| crystal | symmetry | system | lab value | method | remark | result |
|---|---|---|---|---|---|---|
| rhombohedral Al4Ni | R-3m | on the lattice of AgAl4 | - | SevenNet-l3i5 (machine-learned potential) | without LO-TO splitting | highest-frequency Γ mode without LO–TO splitting 258 1/cm |
| tetragonal ScAgS2 | I-42d | - | - | PET-MAD-S 1.6 (machine-learned potential) | - | Voigt–Reuss–Hill shear modulus 7.39 GPa; VRH-averaged elastic modulus E 21.24 GPa; single-crystal elastic constant C11 61.82 GPa; single-crystal elastic constant C12 51.61 GPa; single-crystal elastic constant C13 53.54 GPa; single-crystal elastic constant C33 64.10 GPa |
| hexagonal Mo3Ti3Ge2Si | P-62m | - | - | MS-PBEl | - | calculated band gap 0.0 eV |
| rock-salt InN | - | -3% uniaxial strain along [110] | unstrained InN (P63mc): band gap = 0.7 eV (300 K, direct) | r²SCAN | - | calculated band gap 0.4 eV |
| Ga2AlN2Sb | Cm | - | - | r²SCAN | without LO-TO splitting | highest-frequency Γ mode without LO–TO splitting 713 1/cm |
| tetragonal SrS3 | P-421m | - | - | HSE06 | - | calculated band gap 2.6 eV |
| tetragonal Cu4BP | P4/mmm | on the lattice of Ni4BP | - | PBEsol | - | DOS within ~0.2 eV of EF 0.371 states/eV per atom; intraband plasma frequency ωp (isotropic average) 8.421 eV; bare in-plane plasma frequency ωp,ab 8.513 eV; ħω_p,c 8.234 eV; orientationally averaged ρλ figure of merit 6.163 10⁻¹⁶ Ω m²; resistivity–mean free path product in the basal plane 5.971 10⁻¹⁶ Ω m² |
| tetragonal AgMgRbTe2 | I-4m2 | - | - | PBEsol | doubtful: two programs disagree under PBEsol | birefringence Δn (ne − no) -0.124 |